Task: estimate the RPBE//r2SCAN+rVV10 result for the bare molybdenum (110) facet (0.84 nm² cell).
Answer: electron work function 4.38 eV

Q: What does r2SCAN+rVV10 give for a full inhibitor layer of aniline (bound by aniline → C6H6N* + H*) on unpassivated (010)-oriented NiSi (Pnma axes, with b the smallest lattice constant) (1.13 nm² cell, 2.7 molecules per nm²) (remark: the slab has a lower form)?
A: The workfunction is 3.06 eV.

Task: estimate the r2SCAN+rVV10 result for pseudomorphic Zr on monolayer WS2 (1 monolayer).
Answer: electron work function 4.10 eV, min. distance, first deposited layer to substrate sulfur atoms 2.53 Å, atoms-in-molecules (AIM) charge per atom of the first layer 0.68 e, layer-resolved Hirshfeld spin moment per atom of the top layer, absolute value 0.86 μB and top-layer d-band centroid relative to the Fermi energy 1.21 eV

Task: estimate the DFT (r2SCAN) result for a suspended (111)-oriented film, 0.61 nm in thickness, of cobalt disilicide in Fm3̄m, #225 (6 atomic layers, both faces Si-terminated and cut 0.77 Å above the next Co layer) (remark: this method missed its lab check on elements' work functions).
Answer: Φ 5.31 eV

Task: estimate the rev-vdW-DF2 result for an adlayer of MoCp on Si-terminated hexagonal MoSi2(10-11) (1.78 nm² cell) (remark: the surface itself rearranges).
Answer: φ (coverage 3.4 nm⁻²) 3.69 eV, average Bader charge per adsorbate at a coverage of 3.4 nm⁻² 0.16 e, φ (coverage 4.5 nm⁻²) 3.42 eV and average Bader charge per adsorbate at a coverage of 4.5 nm⁻² 0.11 e

Task: estimate the DFT (r2SCAN) result for a suspended (110)-oriented film, 0.76 nm in thickness, of copper in Fm3̄m, #225 (6 atomic layers) (remark: this method missed its lab check on elements' work functions).
Answer: Φ 4.45 eV

Q: What does rev-vdW-DF2 give for an adlayer of C6H6 on Mo/N-terminated β-Mo2N(001) (1.08 nm² cell)?
A: The φ (coverage 0.9 nm⁻²) is 3.86 eV, the average Bader charge per adsorbate at a coverage of 0.9 nm⁻² is -0.86 e, the φ (coverage 1.9 nm⁻²) is 3.79 eV and the average Bader charge per adsorbate at a coverage of 1.9 nm⁻² is -0.89 e.

Task: estimate the rev-vdW-DF2 result for adsorbed F atoms on the Ni-terminated δ-Ni₂Si(100) facet (b < a < c setting) (1.05 nm² cell) (remark: the surface itself rearranges).
Answer: φ (coverage 5.7 nm⁻²) 6.33 eV, average Bader charge per adsorbate at a coverage of 5.7 nm⁻² -0.84 e, φ (coverage 7.6 nm⁻²) 6.75 eV, average Bader charge per adsorbate at a coverage of 7.6 nm⁻² -0.83 e, φ (coverage 9.6 nm⁻²) 6.65 eV and average Bader charge per adsorbate at a coverage of 9.6 nm⁻² -0.83 e

Q: What does PBEsol on rescaled r2SCAN geometries give for a free-standing 1.9 nm thick (10-10) film of Os in P63/mmc (16 atomic layers, both faces Os-terminated and cut 0.79 Å above the next layer) (remark: this method missed its lab check on elements' work functions)?
A: The Φ is 5.21 eV.

Task: estimate the DFT (r2SCAN) result for a suspended (110)-oriented film, 0.68 nm in thickness, of iridium in Fm3̄m, #225 (5 atomic layers, with 9.5 H atoms/nm² adsorbed in an ordered layer on the top face) (remark: this method missed its lab check on elements' work functions; magnetic here, unlike the bulk, perhaps spuriously).
Answer: (Φ_top + Φ_bottom)/2 5.23 eV

Q: What does DFT (r2SCAN) give for a suspended (100)-oriented film, 0.19 nm in thickness, of rhodium metal in Fm3̄m, #225 (1 atomic layer) (remark: this method missed its lab check on elements' work functions; magnetic here, unlike the bulk, perhaps spuriously)?
A: The Φ is 5.30 eV.

Q: What does RPBE on rescaled r2SCAN geometries give for a freestanding [110]-oriented nanowire, 0.43 nm in diameter, of tantalum arsenide in I4₁md, #109 (4 atoms per repeat, as Ta2As2) (remark: this method missed its lab check on elements' work functions)?
A: The Φ is 4.47 eV.

Q: What does rev-vdW-DF2//r2SCAN+rVV10 give for Cl adsorbed on clean Ag(111), coverage 3.5 nm⁻² (0.86 nm² cell) (remark: r2SCAN+rVV10 missed its lab check on level shifts)?
A: The electron work function is 5.66 eV and the ΔWF vs. unmodified surface is 0.92 eV.

Q: What does rev-vdW-DF2 give for a layer of atomically adsorbed fluorine on the (131) face of C54 TiSi₂ terminated by Si and Ti (indexed with a < b < c) (1.11 nm² cell)?
A: The φ (coverage 7.2 nm⁻²) is 6.28 eV, the average Bader charge per adsorbate at a coverage of 7.2 nm⁻² is -0.75 e, the φ (coverage 9.0 nm⁻²) is 6.46 eV, the average Bader charge per adsorbate at a coverage of 9.0 nm⁻² is -0.76 e, the φ (coverage 10.9 nm⁻²) is 6.56 eV and the average Bader charge per adsorbate at a coverage of 10.9 nm⁻² is -0.77 e.

Q: What does rev-vdW-DF2 give for NH₃ adsorbed on Hf/N-terminated HfN(100) (1.03 nm² cell) (remark: the program warned about an electronic state)?
A: The φ (coverage 6.8 nm⁻²) is 2.60 eV, the average Bader charge per adsorbate at a coverage of 6.8 nm⁻² is -0.18 e, the φ (coverage 7.8 nm⁻²) is 2.53 eV, the average Bader charge per adsorbate at a coverage of 7.8 nm⁻² is -0.18 e, the φ (coverage 8.8 nm⁻²) is 2.58 eV and the average Bader charge per adsorbate at a coverage of 8.8 nm⁻² is -0.17 e.

Q: What does r2SCAN+rVV10 give for coherently strained Zn on Au(100) (1 monolayer)?
A: The electron work function is 4.20 eV, the min. distance, first deposited layer to substrate gold atoms is 2.67 Å, the atoms-in-molecules (AIM) charge per atom of the first layer is 0.33 e and the layer-resolved Hirshfeld spin moment per atom of the top layer, absolute value is 0.00 μB.

Task: estimate the r2SCAN+rVV10 result for coherently strained Cu on Ta(110) (2 monolayers).
Answer: electron work function 4.39 eV, min. distance, first deposited layer to substrate tantalum atoms 2.62 Å, atoms-in-molecules (AIM) charge per atom of the first layer -0.31 e, layer-resolved Hirshfeld spin moment per atom of the top layer, absolute value 0.00 μB and top-layer d-band centroid relative to the Fermi energy -2.14 eV

Q: What does rev-vdW-DF2 give for an adlayer of Me-amd on Ru/Si-terminated CsCl-type RuSi(110) (1.7 nm² cell, Me-amd: N,N'-dimethylacetamidinate)?
A: The φ (coverage 0.6 nm⁻²) is 4.21 eV, the average Bader charge per adsorbate at a coverage of 0.6 nm⁻² is -0.62 e, the φ (coverage 1.2 nm⁻²) is 3.81 eV, the average Bader charge per adsorbate at a coverage of 1.2 nm⁻² is -0.37 e, the φ (coverage 1.8 nm⁻²) is 3.41 eV and the average Bader charge per adsorbate at a coverage of 1.8 nm⁻² is -0.41 e.

Task: estimate the DFT (PBEsol) result for a suspended (110)-oriented film, 1.2 nm in thickness, of cobalt aluminide in Pm3̄m, #221 (6 atomic layers, with 8.9 H atoms/nm² adsorbed in an ordered layer on the top face) (remark: this method missed its lab check on elements' work functions).
Answer: (Φ_top + Φ_bottom)/2 4.81 eV

Task: estimate the rev-vdW-DF2 result for Co/Si-terminated CoSi(100) with an adlayer of I atoms (1.17 nm² cell).
Answer: φ (coverage 6.0 nm⁻²) 5.14 eV, average Bader charge per adsorbate at a coverage of 6.0 nm⁻² -0.23 e, φ (coverage 6.8 nm⁻²) 5.13 eV, average Bader charge per adsorbate at a coverage of 6.8 nm⁻² -0.22 e, φ (coverage 8.5 nm⁻²) 5.11 eV and average Bader charge per adsorbate at a coverage of 8.5 nm⁻² -0.20 e

Task: estimate the PBEsol on rescaled r2SCAN geometries result for a suspended (110)-oriented film, 3.11 nm in thickness, of copper dialuminide in I4/mcm, #140 (29 atomic layers, both faces Al-terminated and cut 1.35 Å above the next Al layer) (remark: this method missed its lab check on elements' work functions).
Answer: Φ 4.45 eV

Q: What does rev-vdW-DF2 give for single Ni atom on unsupported 1H-phase TaS₂ monolayer with one Ta atom removed (where it lands, in a periodic sheet of 47 atoms)?
A: The work function of the atom-bearing side is 5.94 eV.

Q: What does r2SCAN+rVV10 give for pseudomorphic Al on Au(111) (1 monolayer)?
A: The electron work function is 4.38 eV, the min. distance, first deposited layer to substrate gold atoms is 2.74 Å, the atoms-in-molecules (AIM) charge per atom of the first layer is 0.66 e and the layer-resolved Hirshfeld spin moment per atom of the top layer, absolute value is 0.00 μB.

Task: estimate the rev-vdW-DF2 result for Ru(0001) with a 1,5-cyclooctadiene adlayer (1.59 nm² cell, cod: 1,5-cyclooctadiene) (remark: a forced packing, past saturation).
Answer: φ (coverage 3.8 nm⁻²) 3.76 eV, average Bader charge per adsorbate at a coverage of 3.8 nm⁻² -0.35 e, φ (coverage 4.4 nm⁻²) 3.67 eV and average Bader charge per adsorbate at a coverage of 4.4 nm⁻² -0.36 e